Computed values

Task: estimate the r2SCAN+rVV10 result for BiAgFr2Br6 (Fm-3m).
Answer: first-neighbor distance r(Ag–Br) 2.79 angstrom, first-neighbor distance r(Bi–Br) 2.85 angstrom and first-neighbor distance r(Fr–Br) 3.98 angstrom